DFT results

When a Pb substitutional on Ga (PbGa) in corundum-type gallium oxide is calculated with r2SCAN, the distance between Pb and its nearest neighbor O in the +1 charge state is 2.06 angstrom, the lead displacement from the lattice site in the +1 charge state is 0.09 angstrom, the distance between Pb and its nearest neighbor O in the 0 charge state is 2.15 angstrom, the lead displacement from the lattice site in the 0 charge state is 0.27 angstrom, the distance between Pb and its nearest neighbor O in the -1 charge state is 2.24 angstrom and the lead displacement from the lattice site in the -1 charge state is 0.42 angstrom.
When the reaction [C4H9O3P]H* + Hf(MeCp)2Me(OMe) → [C4H9O3P]Hf(MeCp)2(OMe)* + CH4 (Hf(MeCp)2Me(OMe) = methoxo(methyl)bis(methylcyclopentadienyl)hafnium) at a full inhibitor layer of butylphosphonic acid (bound by BuPO3H2 + OH* → PC4H10O3* + H2O; 3.4 per nm²) on amorphous SiO<sub>2</sub> with 4.1×10¹⁴ OH/cm² (lateral cell area 1.45 nm², under 10 Pa of gas) is calculated with transition-state theory on HSE06-D3(BJ)//r²SCAN+rVV10 (remark: not checked against measurements; a spectator ligand has slipped on or left its metal; from a constrained structure, not a true saddle; one patch of a glass that a learned potential made; the separated products may be too high; the slab has a lower form; the top may be a constrained point on the way into the layer; with estimated vibrations), the common logarithm of the net per-site reaction rate in s⁻¹ at 150 °C, competition from other reactions ignored is -11.9, the common logarithm of the net per-site reaction rate in s⁻¹ at 250 °C, competition from other reactions ignored is -10.3 and the common logarithm of the net per-site reaction rate in s⁻¹ at 350 °C, competition from other reactions ignored is -9.3.
We ran RPBE//rev-vdW-DF2 on the reaction CH3NC(CH3)(O)O* → CH3C(O)O* + CH3N* on Cu(111) (remark: not checked against measurements) and found that its ΔE<sub>r</sub> (each adsorbed species calculated separately) is -1.77 eV.
When the (354) facet of Rh (rhodium) (#225) (vicinal to (111), no surface reconstruction) is calculated with r²SCAN+rVV10 on rescaled PBEsol geometries (remark: not checked against measurements; run without spin, though a magnetic state lies lower), the surface formation energy is 2.90 J/m2.